Q: What does PBE0-D4//rev-vdW-DF2 give for Co2(CO)8 as a crystalline solid (molecular solid crystallizing in P21/m, primitive cell containing 4 formula units) (remark: the same calculation in rev-vdW-DF2 missed its lab check on differences between like compounds; melting and decomposition are ignored; this method overstates metal-organics' vapor pressures, on average over tenfold)?
A: The log10 of the vapor pressure in Pa (-50 °C) is -2.3, the log10 of the vapor pressure in Pa (0 °C) is 1.3, the log10 of the vapor pressure in Pa (25 °C) is 2.6, the log10 of the vapor pressure in Pa (50 °C) is 3.8 and the sublimation temperature at a vapor pressure of 1 Torr is 288 K.

Task: estimate the rev-vdW-DF2 result for Be(BH4)2 as a crystalline solid (structural motif: chains, space group: I41cd, formula units per primitive cell: 8) (remark: this method missed its lab check on differences between like compounds; melting and decomposition are ignored; this functional's sublimation energies depend on the pseudopotentials).
Answer: log10 of the vapor pressure in Pa (-25 °C) -0.8, log10 of the vapor pressure in Pa (25 °C) 1.9, log10 of the vapor pressure in Pa (75 °C) 3.8 and sublimation temperature at a vapor pressure of 1 Torr 303 K

Task: estimate the r2SCAN+rVV10//rev-vdW-DF2 result for V(C5H5)2 as a crystalline solid (molecular solid crystallizing in P21/c, primitive cell containing 2 formula units) (remark: the same calculation in rev-vdW-DF2 missed its lab check on differences between like compounds; melting and decomposition are ignored; a very soft mode may overstate the entropy and pressure).
Answer: log10 of the vapor pressure in Pa (0 °C) -1.4, log10 of the vapor pressure in Pa (25 °C) -0.1, log10 of the vapor pressure in Pa (50 °C) 1.0, log10 of the vapor pressure in Pa (100 °C) 2.8 and sublimation temperature at a vapor pressure of 1 Torr 353 K

Task: estimate the rev-vdW-DF2 result for SbCl5 as a crystalline solid (molecular crystal, space group C2221) (remark: this method missed its lab check on differences between like compounds; melting and decomposition are ignored; this functional's sublimation energies depend on the pseudopotentials).
Answer: log10 of the vapor pressure in Pa (-50 °C) -0.7, log10 of the vapor pressure in Pa (0 °C) 1.7, log10 of the vapor pressure in Pa (25 °C) 2.7, log10 of the vapor pressure in Pa (50 °C) 3.4 and sublimation temperature at a vapor pressure of 1 Torr 283 K

Task: estimate the rev-vdW-DF2 result for solid In(C5H10NOS)3 (C5H10NOS has SMILES CCN(CC)C(=O)[S-]) (molecular solid crystallizing in P-1, primitive cell containing 2 formula units) (remark: this method missed its lab check on differences between like compounds; melting and decomposition are ignored; this method overstates metal-organics' vapor pressures, on average over tenfold; a very soft mode may overstate the entropy and pressure; this functional's sublimation energies depend on the pseudopotentials).
Answer: log10 of the vapor pressure in Pa (25 °C) -11.2, log10 of the vapor pressure in Pa (175 °C) -0.2, log10 of the vapor pressure in Pa (225 °C) 1.9, log10 of the vapor pressure in Pa (275 °C) 3.7 and sublimation temperature at a vapor pressure of 1 Torr 504 K

Q: What does r2SCAN+rVV10//rev-vdW-DF2 give for solid C12H28GeO4 (SMILES CC(C)[O][Ge]([O]C(C)C)([O]C(C)C)[O]C(C)C) (molecular crystal, space group I41/a, 2 formula units per primitive cell) (remark: the same calculation in rev-vdW-DF2 missed its lab check on differences between like compounds; melting and decomposition are ignored)?
A: The log10 of the vapor pressure in Pa (0 °C) is -1.3, the log10 of the vapor pressure in Pa (25 °C) is 0.4, the log10 of the vapor pressure in Pa (50 °C) is 1.8, the log10 of the vapor pressure in Pa (100 °C) is 4.0 and the sublimation temperature at a vapor pressure of 1 Torr is 330 K.

Q: What does rev-vdW-DF2 give for solid Al2(OSiMe3)2Cl4 (molecular solid crystallizing in P21/c, primitive cell containing 2 formula units) (remark: this method missed its lab check on differences between like compounds; melting and decomposition are ignored; this method overstates metal-organics' vapor pressures, on average over tenfold; this functional's sublimation energies depend on the pseudopotentials)?
A: The log10 of the vapor pressure in Pa (25 °C) is -1.6, the log10 of the vapor pressure in Pa (50 °C) is -0.2, the log10 of the vapor pressure in Pa (100 °C) is 2.2, the log10 of the vapor pressure in Pa (150 °C) is 3.9 and the sublimation temperature at a vapor pressure of 1 Torr is 372 K.

Task: estimate the r2SCAN+rVV10//rev-vdW-DF2 result for solid Hf(C5H5)2Cl2 (molecular crystal, space group P-1, 4 formula units per primitive cell, hypothetical packing copied from the Zr analogue) (remark: the same calculation in rev-vdW-DF2 missed its lab check on differences between like compounds; melting and decomposition are ignored).
Answer: log10 of the vapor pressure in Pa (25 °C) -3.5, log10 of the vapor pressure in Pa (100 °C) 0.3, log10 of the vapor pressure in Pa (150 °C) 2.1, log10 of the vapor pressure in Pa (200 °C) 3.5 and sublimation temperature at a vapor pressure of 1 Torr 425 K

Task: estimate the PBE0-D4//rev-vdW-DF2 result for solid In(py)Br3 (orthorhombic molecular crystal in Pbca with 8 formula units in the unit cell) (remark: the same calculation in rev-vdW-DF2 missed its lab check on differences between like compounds; melting and decomposition are ignored; this method overstates metal-organics' vapor pressures, on average over tenfold; the crystal's structure is less sure, from a coarse mesh; a very soft mode may overstate the entropy and pressure).
Answer: log10 of the vapor pressure in Pa (25 °C) -4.6, log10 of the vapor pressure in Pa (100 °C) -0.6, log10 of the vapor pressure in Pa (150 °C) 1.3, log10 of the vapor pressure in Pa (200 °C) 2.8 and sublimation temperature at a vapor pressure of 1 Torr 449 K

Q: What does r2SCAN-D4//rev-vdW-DF2 give for solid In2(C7H10F6NO2)2(Me)4 (C7H10F6NO2 has SMILES COCCNCC([O-])(C(F)(F)F)C(F)(F)F) (molecular solid crystallizing in P21/c, primitive cell containing 2 formula units) (remark: the same calculation in rev-vdW-DF2 missed its lab check on differences between like compounds; melting and decomposition are ignored; this method overstates metal-organics' vapor pressures, on average over tenfold)?
A: The log10 of the vapor pressure in Pa (25 °C) is -3.7, the log10 of the vapor pressure in Pa (100 °C) is 0.6, the log10 of the vapor pressure in Pa (150 °C) is 2.6, the log10 of the vapor pressure in Pa (200 °C) is 4.2 and the sublimation temperature at a vapor pressure of 1 Torr is 410 K.

Q: What does r2SCAN+rVV10//rev-vdW-DF2 give for Ga2I6 as a crystalline solid (molecular solid crystallizing in P21/c, primitive cell containing 2 formula units) (remark: the same calculation in rev-vdW-DF2 missed its lab check on differences between like compounds; melting and decomposition are ignored)?
A: The log10 of the vapor pressure in Pa (25 °C) is -2.3, the log10 of the vapor pressure in Pa (100 °C) is 1.0, the log10 of the vapor pressure in Pa (150 °C) is 2.6, the log10 of the vapor pressure in Pa (200 °C) is 3.9 and the sublimation temperature at a vapor pressure of 1 Torr is 406 K.

Task: estimate the r2SCAN+rVV10//rev-vdW-DF2 result for solid Hf(C7H7)(C5H5) (C7H7 has SMILES C1=CC=C[CH-]C=C1) (molecular crystal, space group Pnma, 4 formula units per primitive cell, hypothetical packing copied from the Zr analogue) (remark: the same calculation in rev-vdW-DF2 missed its lab check on differences between like compounds; melting and decomposition are ignored; a very soft mode may overstate the entropy and pressure).
Answer: log10 of the vapor pressure in Pa (25 °C) -3.9, log10 of the vapor pressure in Pa (100 °C) -0.1, log10 of the vapor pressure in Pa (150 °C) 1.6, log10 of the vapor pressure in Pa (200 °C) 3.0 and sublimation temperature at a vapor pressure of 1 Torr 439 K